Calculated properties

Q: What does r2SCAN+rVV10 give for the reaction C2H5O* + H2 → EtOH + H* at a full inhibitor layer of ethanol (bound by EtOH + OH* → C2H5O* + H2O; 3.4 per nm²) on amorphous MoO₃ slab with a surface OH density of 4.1 per nm², modeling the native oxide on molybdenum (1.46 nm² cell) (remark: this method missed its lab check on layers' densities and losses; one patch of a glass that a learned potential made)?
A: The activation energy Ea referenced to the adsorbed state is 1.55 eV, the transition-state energy relative to the separated reactants is 1.40 eV, the energy change of reaction from isolated reactants to adsorbed products is 1.35 eV, the reaction energy from the separated reactants to the separated products is 1.77 eV and the E_des of the gaseous product is 0.42 eV.

Task: estimate the transition-state theory on optB88-vdW//r2SCAN+rVV10 result for the reaction MoF6 → MoF5* + F* at a full inhibitor layer of butanal (bound by butanal → C4H7O* + ½ H2; 4.0 per nm²), less one molecule per cell, on W (110), bare (1.48 nm² cell, gas at 10 Pa) (remark: not checked against measurements; with estimated vibrations).
Answer: Arrhenius activation energy for reaction from the adsorbed state (400 °C) 0.06 eV, log10 of the rate constant from the adsorbed state in s⁻¹ at 400 °C 12.8, lg(k_rev/s⁻¹), T = 400 °C 11.9 and log10 of forward reaction events per site per second at 400 °C, disregarding the reverse reaction 4.1

Q: What does transition-state theory on optB88-vdW//r2SCAN+rVV10 give for the reaction [C2H3O2]* + Mo(CO)6 → [C2H3O2]Mo(CO)5* + CO at a full inhibitor layer of acetic acid (bound by AcOH → C2H3O2* + ½ H2; 5.6 per nm²) on clean (100) surface of TiN (1.78 nm² cell, gas at 10 Pa) (remark: not checked against measurements; other bonds change too; with estimated vibrations)?
A: The Arrhenius activation energy for reaction from the adsorbed state (250 °C) is 2.27 eV, the log10 of the rate constant from the adsorbed state in s⁻¹ at 250 °C is -11.2, the lg(k_rev/s⁻¹), T = 250 °C is 6.0 and the log10 of the reaction probability at 250 °C is -22.8.

Task: estimate the ωB97M-V//r2SCAN+rVV10 result for an inhibitor layer of CF3C2H4SH (bound by CF3C2H4SH + OH* → C3H4SF3* + H2O) on amorphous HfO₂ surface with an OH density of 6.7 nm⁻² (1.19 nm² cell) (remark: r2SCAN+rVV10 missed its lab check on layers' densities and losses; one patch of a glass that a learned potential made).
Answer: coverage at saturation, defined by site exhaustion or by further molecules gaining over 0.5 eV less than the first 3.3 molecules per nm²

Q: What does r2SCAN+rVV10 give for the reaction Ge-H* + Hf(NMe2)4 → Ge-NMe2* + HfH(NMe2)3 (Hf(NMe2)4 = tetrakis(dimethylamido)hafnium) on H-capped germanium (100)-(2×1) surface, one H on each atom of the dimers (1.28 nm² cell)?
A: The d_Ge-N (new bond, product state) is 1.86 angstrom.

Q: What does r2SCAN+rVV10 give for tricarbonyl(trimethylenemethane)ruthenium adsorbed on a full inhibitor layer of aniline (bound by aniline → aniline*; 0.9 per nm²) on Al₂O₃ (amorphous, 7.2 surface F per nm²) (1.11 nm² cell) (remark: one patch of a glass that a learned potential made; the slab has a lower form)?
A: The minimum O(molecule)–Al(surface) distance is 2.55 angstrom, the h(Ru) of the precursor above the uppermost heavy atom of the unperturbed layer is 0.7 angstrom and the net Bader charge of the adsorbed molecule is 0.00 e.

Q: What does optB88-vdW//r2SCAN+rVV10 give for the reaction Hf(NMe2)4 → Hf(NMe2)3* + NMe2* (Hf(NMe2)4 = tetrakis(dimethylamido)hafnium) on Ru(0001), with a full layer of H in fcc hollows (1.01 nm² cell) (remark: r2SCAN+rVV10 missed its lab check on barriers; from a constrained structure, not a true saddle)?
A: The activation energy Ea referenced to the adsorbed state is 0.76 eV and the transition-state energy relative to the separated reactants is -0.43 eV.

Task: estimate the transition-state theory on r2SCAN+rVV10 result for the reaction [C10H22Si]H* + RuO4 → [C10H22Si]ORuO2(OH)* at a full inhibitor layer of (dimethylamino)dimethyl(octyl)silane (bound by SiMe2(nOct)(NMe2) + H* → SiC10H23* + C2H7N; 2.8 per nm²) on amorphous SiO₂ surface with an OH density of 4.1 nm⁻² (1.45 nm² cell, gas at 10 Pa) (remark: not checked against measurements; one patch of a glass that a learned potential made; the reference layer relaxed to a lower form; the slab has a lower form; with estimated vibrations).
Answer: log10 of the net turnover frequency in s⁻¹ at 150 °C, neglecting competing reactions -3.8, log10 of the net turnover frequency in s⁻¹ at 250 °C, neglecting competing reactions -2.9 and log10 of the net turnover frequency in s⁻¹ at 350 °C, neglecting competing reactions -2.5

Task: estimate the transition-state theory on r2SCAN+rVV10 result for the reaction MoO2Cl2 → MoO2Cl* + Cl* at a full inhibitor layer of acetic acid (bound by AcOH → C2H3O2* + ½ H2; 6.7 per nm²) on Cu (111), bare (1.48 nm² cell, gas at 10 Pa) (remark: not checked against measurements; from a constrained structure, not a true saddle; the inhibitors move aside, over an unknown barrier; the top may be a constrained point on the way into the layer; with estimated vibrations).
Answer: Arrhenius activation energy for reaction from the adsorbed state (400 °C) 0.47 eV, log10 of the pre-exponential factor for the reaction from the adsorbed state in s⁻¹ at 400 °C 12.6, log10 of the rate constant from the adsorbed state in s⁻¹ at 400 °C 9.0, lg(k_rev/s⁻¹), T = 400 °C 5.5 and log10 of forward reaction events per site per second at 400 °C, disregarding the reverse reaction -0.3

Q: What does transition-state theory on r2SCAN+rVV10 give for MoCl5 adsorbed on a full inhibitor layer of butylphosphonic acid (bound by BuPO3H2 → PC4H10O3* + ½ H2; 5.2 per nm²), less one molecule per cell, on distorted cubic TaN(100), bare (1.54 nm² cell, gas at 10 Pa) (remark: not checked against measurements; each molecule is taken to wait as the bound ion; the adsorbed precursor is ionized, so this holds only at about one per cell; the ideal slab's distortion is peculiar to this cell; the reference layer relaxed to a lower form; with estimated vibrations)?
A: The base-10 logarithm of the equilibrium fractional coverage of the intact adsorbate at 400 °C, without reactions is 0.0.

Task: estimate the transition-state theory on r2SCAN+rVV10 result for the reaction Ru(acac)3 → RuC15H21O6* (in which its C bonds to the surface's O; Ru(acac)3 = tris(acetylacetonato)ruthenium) on hydroxylated (1̄11) surface of monoclinic ZrO₂, with 4.5 bridging OH groups per nm² (1.33 nm² cell, gas at 10 Pa) (remark: this method missed its lab check on sticking probabilities; a lower, reacted state exists; crowded by its periodic images; the product can fall back, so it assumes a further step that takes 1 s).
Answer: log10 of the net turnover frequency in s⁻¹ at 150 °C, neglecting competing reactions -1.2, log10 of the net turnover frequency in s⁻¹ at 250 °C, neglecting competing reactions -4.5, log10 of the net turnover frequency in s⁻¹ at 350 °C, neglecting competing reactions -6.7 and log10 of the net turnover frequency in s⁻¹ at 450 °C, neglecting competing reactions -8.3

Q: What does transition-state theory on rev-vdW-DF2//r2SCAN+rVV10 give for the reaction Ru(EtCp)2 → C14H17Ru* + H* (by C-H scission; Ru(EtCp)2 = bis(ethylcyclopentadienyl)ruthenium) at a full inhibitor layer of butanethiol (bound by BuSH + OH* → C4H9S* + H2O; 3.8 per nm²), less one molecule per cell, on disordered RuO2 layer on Ru(0001), with 3.8 OH per nm² (a model of ruthenium's native oxide) (1.57 nm² cell, gas at 10 Pa) (remark: not checked against measurements; an unconfirmed saddle; its electronic state is in doubt; one patch of a glass that a learned potential made; the product can fall back, so it assumes a further step that takes 1 s; the reference layer relaxed to a lower form; with estimated vibrations)?
A: The log10 of the net turnover frequency in s⁻¹ at 150 °C, neglecting competing reactions is -29.8, the log10 of the net turnover frequency in s⁻¹ at 250 °C, neglecting competing reactions is -26.9 and the log10 of the net turnover frequency in s⁻¹ at 350 °C, neglecting competing reactions is -24.9.

Q: What does transition-state theory on optB88-vdW//r2SCAN+rVV10 give for the reaction O-H* + MoCp2H2 → O-MoH(C5H5)2* + H2 (MoCp2H2 = bis(cyclopentadienyl)dihydridomolybdenum) on amorphous Ta2O5 with 4.7 OH per nm² (1.27 nm² cell, gas at 10 Pa) (remark: not checked against measurements; a structure isn't fully relaxed; one patch of a glass that a learned potential made; the slab has a lower form)?
A: The common logarithm of k_des in s⁻¹ for the volatile product at 250 °C is 12.7.

Q: What does transition-state theory on rev-vdW-DF2//r2SCAN+rVV10 give for the reaction [C7H15F3NSi]* + MoCl5 → Cl* + [C7H15F3NSi]MoCl4* at a full inhibitor layer of (dimethylamino)dimethyl(3,3,3-trifluoropropyl)silane (bound by SiMe2(C2H4CF3)(NMe2) → SiC7H15NF3* + ½ H2; 2.0 per nm²) on Mo (110), bare (1.54 nm² cell, gas at 10 Pa) (remark: not checked against measurements; from a constrained structure, not a true saddle; the adsorbed precursor is ionized, so this holds only at about one per cell; the top may be a constrained point on the way into the layer; with estimated vibrations)?
A: The log10 of the net turnover frequency in s⁻¹ at 250 °C, neglecting competing reactions is 4.1, the log10 of the net turnover frequency in s⁻¹ at 400 °C, neglecting competing reactions is 4.1 and the log10 of the net turnover frequency in s⁻¹ at 550 °C, neglecting competing reactions is 4.0.

Task: estimate the transition-state theory on ωB97M-V//r2SCAN+rVV10 result for the reaction O-H* + MoF6 → O-MoF5* + HF on rutile SnO₂(110) with 4.7 nm⁻² terminal OH and 4.7 nm⁻² bridging OH (1.29 nm² cell, gas at 10 Pa) (remark: r2SCAN+rVV10 missed its lab check on sticking probabilities; a lower path may exist; a proton moves first, over the path's highest saddle; includes a surface proton's move; other bonds change too; sensitive to the slab's thickness).
Answer: log10 of the net turnover frequency in s⁻¹ at 150 °C, neglecting competing reactions 3.8, log10 of the net turnover frequency in s⁻¹ at 250 °C, neglecting competing reactions 3.1, log10 of the net turnover frequency in s⁻¹ at 350 °C, neglecting competing reactions 2.5 and log10 of the net turnover frequency in s⁻¹ at 450 °C, neglecting competing reactions 2.1